ordered In0.375Ga0.25Al0.375As (#8), Al_In^{0} center (site 2 of 3), 48-atom host supercell, chemical potentials taken from the elemental phases by r²SCAN → formation enthalpy -0.6 eV